Crystal & Symmetry & Method & Heat of formation [eV/atom] \\
\hline
Li3PuCl7 & Cm, no. 8 & r2SCAN+U & -2.00 \\